r2SCAN meta-GGA predicts that Au2CdIn2 (P63/mmc) has a net magnetic moment of 0.0 μB/atom.